Q: What does PBEsol (partly with r2SCAN force constants) + T-matrix and Boltzmann transport give for As at the C position in 4H-silicon carbide (4H structure at 300 K, h site of the C sublattice, defect charge +1, 1 × 10^20 defects per cm³, scattering by free carriers omitted, single-mode RTA) (remark: the same calculation in r2SCAN missed its lab check on dopants that give free carriers; the defect's scattering is probably a little low)?
A: The phonon frequency at 50% cumulative lattice thermal conductivity is 2.6 THz and the phonon MFP at 50% thermal conductivity accumulation is 1500 nm.

Q: What does PBEsol (partly with r2SCAN force constants) + T-matrix and Boltzmann transport give for a substitutional Sb impurity in diamond (carbon) (BTE-RTA, T = 300 K, q = +1, n$_{def}$ = 1e20 cm⁻³, carrier-phonon scattering not included) (remark: the same calculation in r2SCAN missed its lab check on dopants that give free carriers; from a small supercell, whose images affect the defect strongly)?
A: The phonon frequency at 50% cumulative lattice thermal conductivity is 13 THz and the phonon MFP at 50% thermal conductivity accumulation is 110 nm.